Computed values

a-GaZnO (Ga:Zn = 1:5), Zn atom (with a share of the trapped electrons; neighbours O at 1.99, 2.01 and 2.13 Å; nearest metal Zn at 2.48 Å; 1.72 Å from the defect) at an O vacancy holding one H (charge -1; as H on metal; the missing O was bonded to 4 Zn; nearest metals Zn at 1.6 Å, Zn at 1.7 Å, Zn at 1.7 Å, Zn at 2.2 Å and Zn at 3.5 Å) by LAK ΔSCF on r2SCAN geometries (remark: not checked against measurements; a learned potential made the glass; metals trap two of the electrons, and in HSE06 such forms are almost never as stable as charge +1; without the cell's charged background, about 0.2 eV higher per unit of positive charge) → Zn 2p core-level shift (CLS) from the mean Zn binding energy in the pristine film 0.22 eV
a-InZnO (In:Zn = 1:5), Zn atom (neighbours O at 1.89, 1.90 and 1.91 Å; nearest metal Zn at 2.85 Å; 3.72 Å from the defect) at an O vacancy (charge +2; the missing O was bonded to 1 In and 3 Zn; nearest metals Zn at 1.7 Å, Zn at 1.9 Å, Zn at 2.5 Å, In at 2.7 Å and Zn at 3.3 Å) by HSE06 ΔSCF on r2SCAN geometries (remark: not checked against measurements; a learned potential made the glass; includes a lasting rearrangement of the glass; without the cell's charged background, about 0.2 eV higher per unit of positive charge) → Zn 2p core-level shift (CLS) from the mean Zn binding energy in the pristine film 0.94 eV
a-InZnO (In:Zn = 1:2), Zn atom (neighbours O at 1.95, 1.96 and 2.02 Å; H at 1.62 Å; nearest metal Zn at 2.65 Å; 1.62 Å from the defect) at an O vacancy holding one H (charge -1; as H on metal; the missing O was bonded to 3 Zn; nearest metals Zn at 1.7 Å, Zn at 1.7 Å, Zn at 2.8 Å, Zn at 3.1 Å and In at 3.1 Å) by LAK ΔSCF on r2SCAN geometries (remark: not checked against measurements; a learned potential made the glass; it may ionize in a larger cell; metals trap two of the electrons, and in HSE06 such forms are almost never as stable as charge +1; includes a lasting rearrangement of the glass; without the cell's charged background, about 0.2 eV higher per unit of positive charge) → Zn 2p core-level shift (CLS) from the mean Zn binding energy in the pristine film 0.14 eV
sphalerite (zinc sulfide), pair made of a H interstitial and Na at the Zn position, charge 0, atom: Zn with 4 S at 2.28 to 2.40 Å and 1 Na at 2.84 Å, 2.8 Å from the defect by PBEsol ΔSCF on r2SCAN geometries (remark: such values missed their lab check, which had only other elements) → Zn 2p core-level binding energy shift from the defect-free crystal 0.02 eV